First-principles data

FePt₄Pd₃ in I4/mmm, #139 / MACE-MPA-0 (machine-learned potential) / E_f -0.13 eV/atom
NaLaTi₂O₆ in P4/mmm, #123 / PBEsol / E_f -3.17 eV/atom